Calculated properties

Within r2SCAN on r2SCAN+rVV10 geometries, a surface W atom (bonded to 10 W, and to O of the adsorbate; 0.2 Å above the adsorbate-free surface's top heavy atom; one of 3 alike) beside intact adsorbed Hf(OMe)4 on adsorbate-free W(110) (θ = 0.88 nm⁻²) is found to have a ground-state Bader charge of W of 0.34 e, a Bader charge of W with the core hole (hole charge included) of -0.24 e and a highest minus lowest initial-state W 4f7/2 core-level shift (CLS) among like atoms of 0.22 eV. Within HSE06 on r2SCAN geometries, a Zn atom (bonded to 5 O; 2.53 Å from the defect) at an O vacancy holding two H (charge +2; as one H on metal and a hydroxyl; the missing O was bonded to 2 In and 1 Ga; nearest metals Ga at 1.8 Å, In at 2.4 Å, Zn at 2.9 Å, In at 3.0 Å and In at 3.7 Å) in amorphous InGaZnO4 (cooled at 270 K/ps) (remark: such values missed their lab check; a learned potential made the glass) is found to have a C_Q(⁶⁷Zn) of 12.5 MHz. Within r2SCAN, interstitial As in diamond cubic Si [Fd-3m] (in its lowest form at each charge) is found to have an E(+/0) - E_VBM of 0.14 eV, a dε(+1/0)/dP, referenced to the VBM of -24 meV/GPa and a d(E_C − E_T)/dp, +1/0 level of 6 meV/GPa. Within transition-state theory on optB88-vdW//r2SCAN+rVV10, the reaction O-H* + TiI4 → O-TiI3* + HI on methylated amorphous SiO₂ with 2.8 Si-CH₃/nm² and 1.4 OH/nm² (model of SiOCH) (A = 1.45 nm², P = 10 Pa) (remark: r2SCAN+rVV10 missed its lab check on sticking probabilities; one patch of a glass that a learned potential made; the slab may have a lower form) is found to have an Arrhenius activation energy E_a with the adsorbed state as initial state, T = 250 °C of 0.36 eV, a log10 of the forward rate constant from the adsorbed state (s⁻¹) at 250 °C of 8.9, a log10(k_rev/s⁻¹) at 250 °C of 6.2 and a log10 of the reactive sticking coefficient at 250 °C of -1.9.